First-principles data

PET-MAD, harmonic, on a structure that the potential relaxed and DFT didn't run on In3BiTe6 [P21/m] finished: lowest optical phonon at Γ (negative if imaginary) by a learned potential = 3 cm⁻¹, highest phonon at Γ without the LO shift by a learned potential = 208 cm⁻¹, lowest phonon among the waves that double the cell (negative if imaginary) by a learned potential = 1 cm⁻¹, most imaginary phonon (negative, or 0 if there is none) by a learned potential = 0 cm⁻¹, top of the phonon spectrum by a learned potential = 208 cm⁻¹, mean phonon frequency by a learned potential = 94 cm⁻¹